Simulation summary

The removal of one surface atom as WBr4(g) on Br/W(110) with 10.6 Br atoms nm⁻² adsorbed on the originally clean surface (0.85 nm² cell) was studied in RPBE//r²SCAN+rVV10 (remark: not checked against measurements; an upper bound), where its minimum removal energy over the sites sampled, any ligands coming from the surface equals 1.02 eV.
The removal of one surface atom as AgBr(g) on Br/Ag(111) with 10.4 Br atoms nm⁻² adsorbed on the originally clean surface (0.86 nm² cell) was studied in r²SCAN+rVV10 (remark: not checked against measurements; a rebuilt layer, which a real surface needn't reach; an upper bound), where its minimum removal energy over the sites sampled, any ligands coming from the surface equals 2.08 eV.